Calculations on GaSb in F-43m (in biaxial tension in (111), equal strains in the plane, free along its normal) with r2SCAN yield a perpendicular strain ε⊥ at an in-plane biaxial strain of 12% of -4.5 %, a perpendicular strain ε⊥ at an in-plane biaxial strain of 14% of -5.1 %, a perpendicular strain ε⊥ at an in-plane biaxial strain of 16% of -5.7 %, a perpendicular strain ε⊥ at an in-plane biaxial strain of 18% of -6.3 %, a perpendicular strain ε⊥ at an in-plane biaxial strain of 20% of -7.1 % and a perpendicular strain ε⊥ at an in-plane biaxial strain of 22% of -7.9 %.

With r2SCAN, we obtain for an ordered alloy with Be substituting for 1 of 8 In atoms in InP in F-43m, cubic (neutral In7BeP8 cell of symmetry F-43m, in shear on (111) along [11-2], other stresses relaxed) a strain perpendicular to the slip plane at a shear strain of 1.4% of 0.0 %, a strain perpendicular to the slip plane at a shear strain of 3.5% of -0.1 %, a strain perpendicular to the slip plane at a shear strain of 7% of -0.1 %, a strain perpendicular to the slip plane at a shear strain of 10.5% of -0.2 %, a strain perpendicular to the slip plane at a shear strain of 14% of -0.3 % and a strain perpendicular to the slip plane at a shear strain of 17.5% of -0.5 %.

Calculations on TaN in P-6m2, hexagonal (WC-type structure, in shear on (11-20) along [0001], other stresses relaxed) with r2SCAN (remark: past the first instability in r2SCAN) yield a strain perpendicular to the slip plane at a shear strain of 17.5% of 2.3 %, a strain perpendicular to the slip plane at a shear strain of 21% of 3.2 %, a strain perpendicular to the slip plane at a shear strain of 24.5% of 4.3 % and a strain perpendicular to the slip plane at a shear strain of 28% of 5.5 %.

Calculations on RuSi in Pm-3m, cubic (in shear on (123) along [11-1], other stresses relaxed) with r2SCAN (remark: past the first instability in r2SCAN) yield a strain perpendicular to the slip plane at a shear strain of 14% of 4.5 %, a strain perpendicular to the slip plane at a shear strain of 17.5% of 6.2 %, a strain perpendicular to the slip plane at a shear strain of 21% of 8.0 %, a strain perpendicular to the slip plane at a shear strain of 24.5% of 9.9 % and a strain perpendicular to the slip plane at a shear strain of 28% of 11.7 %.

Calculations on SiO₂ in P4₁2₁2, tetragonal (α-cristobalite structure, in shear on (011) along [100], other stresses relaxed) with r2SCAN (remark: past the first instability in r2SCAN) yield a strain perpendicular to the slip plane at a shear strain of 49% of -9.6 %, a strain perpendicular to the slip plane at a shear strain of 50.7% of -10.1 %, a strain perpendicular to the slip plane at a shear strain of 52.5% of -10.5 % and a strain perpendicular to the slip plane at a shear strain of 56% of -11.7 %.

With r2SCAN, we obtain for RhAl in Pm-3m, cubic (in shear on (110) along [001], other stresses relaxed) (remark: past the first instability in r2SCAN) a strain perpendicular to the slip plane at a shear strain of 21% of 4.9 %, a strain perpendicular to the slip plane at a shear strain of 24.5% of 6.1 %, a strain perpendicular to the slip plane at a shear strain of 28% of 7.4 %, a strain perpendicular to the slip plane at a shear strain of 31.5% of 8.7 % and a strain perpendicular to the slip plane at a shear strain of 35% of 10.0 %.

Calculations on PtAl₂ in Fm-3m, cubic (fluorite-type structure, in shear on (111) along [11-2], other stresses relaxed) with r2SCAN (remark: past the first instability in r2SCAN) yield a strain perpendicular to the slip plane at a shear strain of 35% of -13.9 %.